Calculated properties

| Crystal | Symmetry | Case | Functional | d_min(F-Nb) [Å] | d_min(F-C) [Å] | F–vacancy distance (vacancy on the nearest ideal C site) [Å] | Distance from F to the nearest Nb vacancy [Å] |
|---|---|---|---|---|---|---|---|
| NbC | #225 | bound F–vacancy pair, with the vacancy on the Nb site,, F coordinated by 5 Nb and 7 C, host C displaced from the lattice sites | r2SCAN | 2.39 | 2.96 | 0.08 | 2.3 |